Simulation summary

Task: estimate the PBE result for a (001) surface slab of CuNi3Sn2 (thickness ≈ 13 Å, indexed as {001} in the underlying tetragonal cell, Si substituted for the outermost Sn).
Answer: average nearest-neighbor distance 2.446 Å, thickness excluding van der Waals radii 9.814 Å and distance from a substituted site to the nearest host atom in the film 2.336 Å

Q: What does r2SCAN give for the (101) defect stannite zinc thiogallate surface (film thickness 14.0 Å)?
A: The average nearest-neighbor distance is 2.247 Å, the film thickness t from the outermost nuclear positions is 13.16 Å and the shortest interatomic distance d_min is 2.139 Å.

Q: What does PBE give for the (110) surface of CoNiCu (I4mm) (8.8 Å film)?
A: The average nearest-neighbor distance is 2.436 Å, the film thickness t from the outermost nuclear positions is 7.124 Å and the shortest interatomic distance d_min is 2.386 Å.

Q: What does PBEsol give for the (11-20) surface of Re3N (P-6m2) (7.0 Å film)?
A: The average nearest-neighbor distance is 2.179 Å, the film thickness t from the outermost nuclear positions is 5.520 Å and the shortest interatomic distance d_min is 1.963 Å.

Q: What does PBEsol give for the (001) monoclinic TiGeSi surface (#15) (film thickness 6.5 Å)?
A: The average nearest-neighbor distance is 2.570 Å, the film thickness t from the outermost nuclear positions is 4.666 Å and the shortest interatomic distance d_min is 2.485 Å.

Task: estimate the LDA result for the (11-20) surface of Ga2AlP3 (P3m1) (7.7 Å film).
Answer: average nearest-neighbor distance 2.315 Å, film thickness t from the outermost nuclear positions 6.202 Å and shortest interatomic distance d_min 2.301 Å

Task: estimate the PBEsol result for the (11-20) surface of TiTaC2 (R-3m) (7.7 Å film).
Answer: average nearest-neighbor distance 2.112 Å, film thickness t from the outermost nuclear positions 6.169 Å and shortest interatomic distance d_min 2.036 Å

Q: What does PBE give for the (11-20) surface of GeSiC2 (R3m) (4.8 Å film)?
A: The average nearest-neighbor distance is 1.677 Å, the film thickness t from the outermost nuclear positions is 3.912 Å and the shortest interatomic distance d_min is 1.341 Å.

Task: estimate the PBE result for the (010) orthorhombic nickel germanide surface (#62) (film thickness 7.0 Å).
Answer: average nearest-neighbor distance 2.346 Å, film thickness t from the outermost nuclear positions 5.241 Å and shortest interatomic distance d_min 2.332 Å

Task: estimate the r2SCAN result for the (001) rutile-type calcium bromide surface (film thickness 11.0 Å).
Answer: average nearest-neighbor distance 2.822 Å, film thickness t from the outermost nuclear positions 8.853 Å and shortest interatomic distance d_min 2.778 Å

Q: What does r2SCAN give for the (110) surface of Pb2MgSeTe2 (I4mm) (9.4 Å film)?
A: The average nearest-neighbor distance is 2.898 Å, the film thickness t from the outermost nuclear positions is 6.521 Å and the shortest interatomic distance d_min is 2.676 Å.

Q: What does PBE give for the (11-20) hexagonal TaAl surface (#187) (film thickness 4.4 Å)?
A: The average nearest-neighbor distance is 2.726 Å, the film thickness t from the outermost nuclear positions is 2.858 Å and the shortest interatomic distance d_min is 2.566 Å.

Q: What does PBEsol give for a (010) surface slab of cadmium stannate (Cd2SnO4) (around 10 angstroms thick, outermost cadmium swapped out for zinc)?
A: The average nearest-neighbor distance is 2.036 Å and the distance from a substituted site to the nearest host atom in the film is 1.908 Å.

Q: What does PBE give for a sheet of Sn3H (with F for the outermost H)?
A: The average nearest-neighbor distance is 2.401 Å, the thickness excluding van der Waals radii is 12.27 Å and the distance from a substituted site to the nearest host atom in the film is 1.945 Å.

Task: estimate the PBEsol result for the (010) orthorhombic PdNiGe2 surface (#26) (film thickness 12.0 Å).
Answer: average nearest-neighbor distance 2.397 Å, film thickness t from the outermost nuclear positions 10.71 Å and shortest interatomic distance d_min 2.342 Å

Task: estimate the PBEsol result for a (110) film of LaCd (about 11 Å thick, with Mg for the outermost Cd).
Answer: average nearest-neighbor distance 3.284 Å, thickness excluding van der Waals radii 8.524 Å and distance from a substituted site to the nearest host atom in the film 3.367 Å